Relaxed structures from a DFT study of these cases:
- trimethylaluminium adsorbed on a full inhibitor layer of butanethiol (bound by BuSH → C4H9S* + ½ H2; 6.1 per nm²) on bare W(110)
- the reaction [C4H9S]* + AlMe3 → Me* + [C4H9S]AlMe2 (AlMe3 = trimethylaluminium) at a full inhibitor layer of butanethiol (bound by BuSH → C4H9S* + ½ H2; 6.1 per nm²) on bare W(110)
- the reaction AlMe3 → C3H8Al* + H* (by C-H scission; AlMe3 = trimethylaluminium) at a full inhibitor layer of butanethiol (bound by BuSH → C4H9S* + ½ H2; 6.1 per nm²) on bare W(110)
- the reaction AlMe3 → AlMe2* + Me* (AlMe3 = trimethylaluminium) at a full inhibitor layer of butanethiol (bound by BuSH → C4H9S* + ½ H2; 6.1 per nm²) on bare W(110)
- trimethylaluminium adsorbed on a full inhibitor layer of butanethiol (bound by BuSH → C4H9S* + ½ H2; 6.1 per nm²), less one molecule per cell, on bare W(110)
- the reaction AlMe3 → C3H8Al* + H* (by C-H scission; AlMe3 = trimethylaluminium) at a full inhibitor layer of butanethiol (bound by BuSH → C4H9S* + ½ H2; 6.1 per nm²), less one molecule per cell, on bare W(110)
- the reaction AlMe3 → AlMe2* + Me* (AlMe3 = trimethylaluminium) at a full inhibitor layer of butanethiol (bound by BuSH → C4H9S* + ½ H2; 6.1 per nm²), less one molecule per cell, on bare W(110)
- the reaction [C4H9S]* + AlMe3 → Me* + [C4H9S]AlMe2* (AlMe3 = trimethylaluminium) at a full inhibitor layer of butanethiol (bound by BuSH → C4H9S* + ½ H2; 6.1 per nm²), less one molecule per cell, on bare W(110)

They can include metastable forms and reference structures, such as a clean host or a free molecule. Learned potentials proposed many of the starting structures, and made any amorphous part.

A slab (C29H66S7W84), relaxed in r2SCAN+rVV10 with the first 42 atoms held:
186
Lattice="12.9382 0 0 -5.9863 11.47 0 0 0 30" pbc="T T F"
W 3.862 0.273 6
W 11.586 0.819 6
W 6.373 1.365 6
W 1.159 1.912 6
W 8.883 2.458 6
W 3.669 3.004 6
W -1.545 3.55 6
W 6.179 4.096 6
W 0.965 4.643 6
W 8.69 5.189 6
W 3.476 5.735 6
W -1.738 6.281 6
W 5.986 6.827 6
W 0.772 7.374 6
W 8.497 7.92 6
W 3.283 8.466 6
W -1.931 9.012 6
W 5.793 9.558 6
W 0.579 10.104 6
W -4.635 10.651 6
W 3.09 11.197 6
W 0 0 8.235
W 7.724 0.546 8.235
W 2.51 1.092 8.235
W 10.235 1.639 8.235
W 5.021 2.185 8.235
W -0.193 2.731 8.235
W 7.531 3.277 8.235
W 2.317 3.823 8.235
W 10.042 4.37 8.235
W 4.828 4.916 8.235
W -0.386 5.462 8.235
W 7.338 6.008 8.235
W 2.124 6.554 8.235
W -3.09 7.101 8.235
W 4.635 7.647 8.235
W -0.579 8.193 8.235
W 7.145 8.739 8.235
W 1.931 9.285 8.235
W -3.283 9.832 8.235
W 4.441 10.378 8.235
W -0.772 10.924 8.235
W 3.875 0.274 10.467
W 11.585 0.819 10.489
W 6.389 1.364 10.458
W 1.172 1.913 10.492
W 8.88 2.474 10.459
W 3.69 2.998 10.455
W -1.55 3.561 10.491
W 6.169 4.102 10.461
W 0.957 4.63 10.472
W 8.688 5.186 10.457
W 3.468 5.725 10.492
W -1.752 6.291 10.454
W 5.978 6.83 10.474
W 0.762 7.359 10.489
W 8.485 7.922 10.463
W 3.271 8.461 10.467
W -1.925 9.001 10.457
W 5.796 9.565 10.49
W 0.577 10.107 10.459
W -4.623 10.654 10.459
W 3.093 11.21 10.487
W 7.71 0.508 12.607
W 2.534 1.086 12.629
W -0.212 2.699 12.61
W 10.032 4.378 12.628
W 4.84 4.912 12.628
W 2.142 6.584 12.635
W -3.108 7.092 12.642
W -0.575 8.234 12.631
W 7.152 8.739 12.615
W -3.282 9.819 12.648
W -0.756 10.916 12.606
W 5.036 2.145 12.665
W 7.526 3.279 12.65
W 7.33 5.997 12.654
W 4.618 7.65 12.722
W 1.945 9.278 12.682
W 4.402 10.346 12.652
W 10.217 1.653 12.756
W 2.354 3.813 12.759
W -0.407 5.492 12.753
W -5.969 11.45 12.768
S 0.595 4.043 14.41
S 11.191 0.21 14.45
S 4.111 3.461 14.519
S -1.532 6.93 14.516
S 6.365 7.309 14.506
C 2.623 7.742 14.493
S -4.113 11.124 14.542
S 9.033 3.129 14.554
H 2.141 8.724 14.777
H 2.018 6.972 15.018
H 3.609 7.775 14.979
H 5.817 4.667 15.746
H 8.778 5.232 15.707
H 3.795 0.449 15.762
H 8.166 8.245 15.812
H -1.368 8.982 15.785
H 6.767 9.335 15.79
C 7.08 8.299 15.935
C 2.725 0.501 15.985
H 2.421 1.551 15.964
C 9.312 4.317 15.982
C 4.768 4.458 15.969
H 10.381 4.541 16.006
H 4.212 5.4 15.961
C -1.048 7.962 16.012
H 2.929 10.795 16.024
H 0.045 7.938 16.056
H 4.123 9.524 16.17
C 10.917 0.025 16.279
C 0.687 4.173 16.259
H 1.753 4.16 16.496
H 0.28 5.159 16.5
H 10.67 1.031 16.626
H 0.324 2.089 16.616
H -1.117 3.08 16.628
C 3.834 10.501 16.571
H 5.896 11.202 16.7
C -0.069 3.057 16.946
H 5.175 2.761 17.217
H 7.737 3.537 17.213
H -2.782 7.444 17.164
C 6.603 7.715 17.248
H -3.372 10.217 17.211
C 4.586 3.685 17.259
C 8.819 3.704 17.279
H 6.888 6.657 17.295
C -1.69 7.404 17.266
H 5.506 7.735 17.285
C -3.64 11.279 17.277
H 9.269 2.711 17.412
H 3.54 3.369 17.356
H -1.439 6.341 17.367
H -4.731 11.305 17.398
H 1.494 9.691 17.778
H 2.672 8.39 17.939
C 3.524 10.381 18.06
C 2.399 9.384 18.308
H 4.093 0.383 18.395
H 6.029 4.785 18.416
H 8.716 5.569 18.353
H 8.259 8.455 18.402
H -1.505 9.204 18.433
H 6.861 9.502 18.422
C 3.003 0.433 18.503
H 2.755 1.499 18.538
C 0.018 3.168 18.466
C 4.975 4.498 18.49
C 9.148 4.57 18.491
H 10.232 4.719 18.533
H 4.409 5.437 18.497
C -1.256 8.141 18.53
C 7.165 8.449 18.461
H 3.245 11.364 18.456
H -0.165 8.094 18.613
H 4.427 10.074 18.602
H 1.071 3.142 18.771
H -0.363 4.148 18.779
H -0.377 1.078 18.885
H 11.125 2.097 18.904
C -0.755 2.063 19.172
H 2.157 9.297 19.369
H -2.981 7.591 19.735
H 5.282 2.792 19.797
C 4.732 3.737 19.787
H 7.58 3.837 19.803
C 8.664 3.971 19.804
C -1.889 7.566 19.79
C 6.719 7.83 19.779
H -3.159 10.173 19.804
C -3.413 11.235 19.803
H 3.672 3.499 19.906
H -1.596 6.522 19.931
H 7.05 6.79 19.855
H 5.629 7.834 19.863
H -4.495 11.311 19.942
H 9.115 2.989 19.976
H -0.681 2.148 20.258
H 7.124 8.373 20.635
H 3.054 0.225 20.668
H 5.044 4.317 20.658
H 8.921 4.608 20.653
H -1.587 8.12 20.681

A molecule (AlC6H15S), relaxed in r2SCAN+rVV10:
23
AlC6H15S
C 0.806 0.654 3.123
C 0.375 0.613 1.664
C 1.11 1.637 0.811
C 0.708 1.632 -0.657
S 1.306 0.146 -1.564
H 0.624 1.639 3.559
H 0.264 -0.079 3.722
H 1.873 0.442 3.221
H -0.703 0.794 1.589
H 0.554 -0.387 1.256
H 0.913 2.64 1.209
H 2.19 1.477 0.89
H 1.148 2.483 -1.176
H -0.376 1.707 -0.758
Al -0.452 -1.128 -1.773
C -2.193 -0.537 -1.12
H -2.435 0.487 -1.414
H -2.236 -0.566 -0.028
H -2.992 -1.183 -1.491
C -0.157 -2.846 -2.635
H -0.818 -2.978 -3.496
H 0.87 -2.977 -2.981
H -0.379 -3.67 -1.949
